| Formula | Symmetry | Theory | Volume [Å³/atom] |
|---|---|---|---|
| Ti2RuNiBi2 | I-42d | hybrid DFT (HSE06) | 19.0 |